Within RPBE//r²SCAN+rVV10, the reaction N-Zr(NMe2)3* + N2H4 → N-Zr(NMe2)2(NHNH2)* + HNMe2 (co-reactant's ligand exchange; following N-H* + Zr(NMe2)4 → N-Zr(NMe2)3* + HNMe2; the grafted Zr is bonded to one NH and one NH2 of the surface) on β-Si3N4(0001) functionalized with 6.0 NH2 and 6.0 NH per square nanometer (simulation cell of area 1.50 nm²) (remark: not checked against measurements; includes a rearrangement of the surface) is found to have an adsorption energy before reaction (negative if bound) of -0.28 eV.
An interstitial B atom (B_{i}) in AlSb (at the chemical-potential limit giving the lowest formation energy, Δμ(B) = 0 eV (elemental reference)) was studied in r²SCAN+rVV10 with HSE06 band edges (remark: a lower state may be missing; not checked against measurements), where its formation energy with Fermi level at valence band top (charge -2) equals 6.86 eV and its formation energy with Fermi level at valence band top (charge -3) equals 8.71 eV.
gaseous GaMe(OAc) (name: (acetato)(methyl)gallium) was studied in G0W0@ωB97X-D3(BJ)//ωB97X-D3(BJ) (remark: not checked against measurements), where its binding energy of occupied level 1 (counted from the highest, with levels of like energy grouped) equals 7.7 eV, its binding energy of occupied level 2 (counted from the highest, with levels of like energy grouped) equals 10.6 eV, its binding energy of occupied level 3 (counted from the highest, with levels of like energy grouped) equals 11.1 eV, its binding energy of occupied level 4 (counted from the highest, with levels of like energy grouped) equals 11.3 eV, its binding energy of occupied level 5 (counted from the highest, with levels of like energy grouped) equals 11.5 eV and its binding energy of occupied level 6 (counted from the highest, with levels of like energy grouped) equals 13.4 eV.
Within r²SCAN, an O atom (bonded to 2 In, 1 Ga and 1 Zn; to 1 In, 2 Ga and 1 Zn without the defect; 3.51 Å from the defect) at interstitial H (charge +1; as a hydroxyl; nearest metals Ga at 2.5 Å, In at 2.6 Å, Zn at 2.7 Å, In at 2.8 Å and Ga at 2.8 Å) in amorphous phase of In-Ga-Zn-O with 2:3:1 cation stoichiometry (remark: such values missed their lab check; a learned potential made the glass) is found to have a quadrupole coupling C_Q of ¹⁷O of -3.09 MHz and a field-gradient asymmetry η of 0.75.
Within r²SCAN with half a core hole, an O atom (neighbours Zn at 1.93 Å (which has 4 O), In at 2.07 Å (6 O), In at 2.08 Å (6 O), In at 2.29 Å (6 O)) in a-In-Zn-O (cation ratio In:Zn = 1:1) (undefected host, quenched structure no. 7, broadening width 1 eV, energies corrected to reproduce the experimental peak in ZnO) (remark: not checked against measurements; a learned potential made the glass) is found to have a peak cross-section of the O K-edge absorption (1st of 3 peaks) of 0.68 Mb, a peak cross-section of the O K-edge absorption (2nd of 3 peaks) of 1.23 Mb and a peak cross-section of the O K-edge absorption (3rd of 3 peaks) of 0.75 Mb.
the gas-phase dissociative electron attachment e⁻ + HfCl2(NEtMe) → HfCl2⁻ + NEtMe was studied in CCSD(T)//ωB97X-D3(BJ) (remark: not checked against measurements), where its thermochemical threshold energy at 0 K equals 2.74 eV.
An O atom (of a hydroxyl; neighbours Zn at 2.12 Å (which has 4 O), In at 2.13 Å (5 O), In at 2.25 Å (6 O); H at 1.023 Å; 1.02 Å from the defect) at interstitial H (charge +1; as a hydroxyl; nearest metals In at 2.6 Å, In at 2.7 Å, In at 2.7 Å, Zn at 2.8 Å and In at 2.9 Å) in a-In-Zn-O (cation ratio In:Zn = 2:1) was studied in r²SCAN (remark: such values missed their lab check; a learned potential made the glass; includes a lasting rearrangement of the glass), where its quadrupole coupling C_Q of ¹⁷O equals -3.03 MHz and its field-gradient asymmetry η equals 0.18.
Within GGA-PBEsol, the band of the Hf-O stretch of OH bonded to Hf (mixed with the bend of OH bonded to Hf; the 3rd highest in wavenumber of 3 such; 2 modes per cell) at the reacting site before the step Hf-O-H* + TiCl4 → Hf-O-TiCl3* + HCl (earlier: HfCl4 binds at O-H and loses Cl as HCl, then H2O replaces the grafted group's Cl with OH, releasing HCl (three times)) on α-cristobalite SiO2(101) surface with 4.9 single silanol groups per nm² (simulation cell of 1.6 nm²) (remark: not checked against measurements) is found to have an infrared intensity (per cell, field normal to the surface) of 2.2 km/mol.
The F–Y complex (FO–YHf) in HfZrO4 (Pc) (polar orthorhombic phase, Hf and Zr in alternate (001) planes, charge -1, spin 1/2, on the O site with 1 Hf and 2 Zr at a mean 2.11 Å, about C1 symmetry, nucleus: Zr with 7 O at 2.07 to 2.21 Å, 3.31 Å from the atom with the most spin) was studied in PBEsol on HSE06 geometries (remark: not checked against measurements; this charge is never the stable one), where its quadrupole coupling eQVzz/h of ⁹¹Zr equals 14.1 MHz.
A lattice O atom given an initial recoil energy in InGaZnO4 (layered, Ga/Zn ordering, b < a < c, PKA with 3 In and 1 Zn nearest neighbours, 182 atoms at 0 K, fired roughly 3° away from [100], 60° from the closest bond, track passing 0.9 Å from the In atom 3.9 Å ahead, one simulation of a 14.3 eV kick) was studied in r²SCAN molecular dynamics, where its kinetic energy of the struck atom (at 311.75 fs) equals 0.36 eV.
Within RPBE//r²SCAN+rVV10, the etch step (*Ge)2GeF2 + HCl(g) → (*Ge)GeClF2 + *GeH (HCl breaking the Ge-Ge back bond; once the site has reacted with 1 F2) on Ge(111), with one F on each top Ge atom (1.25 nm² cell) (remark: r2SCAN+rVV10 missed its lab check on barriers; an adsorbed atom starts beneath the surface; other bonds change too) is found to have an activation barrier (from the adsorbed state) of 0.85 eV, a transition-state energy (relative to the separated reactants) of 1.04 eV, a reverse barrier of 0.58 eV and an overall barrier (largest rise from any state to a later one) of 1.04 eV.
the aqueous oxidation of the Si-Si bond of SiH-Si at a corner of a ten-atom cage cut from silicon and capped with H, as on a (111) face (a cluster model of silicon) by H2O2 with NH3 (3 further explicit waters, etchant at 1 mol/L, its parts already together, an alternative to the lowest path found, multistep oxidation) was studied in r²SCAN-D4/SMD//B3LYP-D4 (remark: this method missed its lab check), where its Gibbs energy barrier at 25 °C (largest rise from the reactants or any minimum reached first) equals 56.3 kJ/mol.
Within HSE06 ΔSCF on r²SCAN+rVV10 geometries, a C atom (in C4H10AlO; bonded to H, O and 2 C) of reacted AlMe2(OiPr) (split into C4H10AlO (on Ga and N) and CH3 (on Ga)) on bare GaN (10-10) substrate (at a coverage of 1.01/nm²) (remark: its lab check passed, but had no case like this; other products may be lower) is found to have a core-level C 1s binding energy (from the vacuum level of the adsorbate-free surface, calibrated to one measured line) of 291.65 eV.
Within r²SCAN+rVV10//rev-vdW-DF2, MoI4 adsorbed on (112)-oriented, Si-terminated tetragonal MoSi2 after prior adsorption of 5.6 I atoms/nm² (A = 1.24 nm²) (remark: the same calculation in rev-vdW-DF2 missed its lab check on clean surfaces; the surface itself rearranges; an adsorbed state may be short-lived; the search may have missed a lower arrangement of the layer) is found to have an adsorption energy (negative if bound) of -0.59 eV.
ferroelectric orthorhombic (Pca2_1) Hf0.5Zr0.5O2(111) sandwiched between short-circuited Pt(111) electrodes (6 cation planes thick, ordered alloy, fcc Pt strained to fit the film, abrupt single-domain model, polarization counted from cubic fluorite, with 1/2 N added for each outermost cation at its top interface, polarized toward the top interface) was studied in PBEsol on r²SCAN+rVV10 geometries (remark: not checked against measurements; an electrode reconstructed; an electrode reconstructed in the reference capacitor), where its shift of the top interface's electron barrier from the stoichiometric interface's equals -0.28 eV.
Nb-doped W(100) (one substitutional dopant, site 4.6 Å below the surface) was studied in r²SCAN+rVV10 on rescaled rev-vdW-DF2 geometries (remark: the same calculation in rev-vdW-DF2 missed its lab check on pure metals), where its substitution energy (Nb taken from solid Nb, W returned to solid W) equals -0.19 eV.